Computed values

compound  space group  system  method  remark  result
NiSi  Pnma  freestanding 0.5 nm (010) film, 3 monolayers, 300 K, transport along [100]  PBEsol on rescaled r2SCAN geometries  not checked against measurements  ballistic conductance per unit width G/W 3.83 G₀/nm; conductance per unit cross-section in the ballistic limit 0.594 ×10¹⁵ S/m²; (G_bal/A)/(G_bal/A)_bulk 0.908; σ/σ_bulk (same constant τ) 0.526
bare α-Al2O3(0001)  -  ordered monolayer of the carboxylic acid C5H10O2 (R-COOH → RCOO* + H*, R = butyl, H* on a surface anion)  r2SCAN+rVV10 on rev-vdW-DF2 geometries  this kind of calculation missed its lab check; at one density or more, a surface atom has sunk, which raises the work function, and another form may be as low  grafting density giving the lowest per-molecule energy (of 2.56, 3.41 and 5.11) 2.56 molecules/nm²
reaction Mo(N(CH3)2)* + H* → Mo* + HN(CH3)2* on Mo/N-terminated β-Mo2N(001)  -  -  rev-vdW-DF2  the saddle is only one stage's, and another may be higher; DFT didn't follow the whole path  r(Mo···N) of the scissile bond in the transition structure 2.62 Å; N–H distance in the transition state, forming bond 1.04 Å; magnitude of the imaginary vibrational wavenumber at the saddle point, slab kept rigid 146 cm⁻¹; net adsorbate charge at the transition state from Bader analysis 0.05 e; ZPE correction to Ea,fwd 0.16 eV
clean (0001) surface of ruthenium  -  surface Ru atom (bonded to 9 Ru, and to Ti of the adsorbate; level with the adsorbate-free surface's top heavy atom; one of 2 alike) beside the adsorbed product of the step TiCl3* → TiCl2* + Cl* (earlier: TiCl4 dissociates at its bond to Cl), adsorption density 0.99 nm⁻²  RPBE ΔSCF on r2SCAN+rVV10 geometries  its lab check passed, but had no case like this; the product may have lower forms  Ru 3d5/2 XPS peak position on a Fermi-referenced binding-energy scale calibrated with one measured line 279.62 eV; ΔEB(Ru 3d5/2) relative to the substrate line -0.38 eV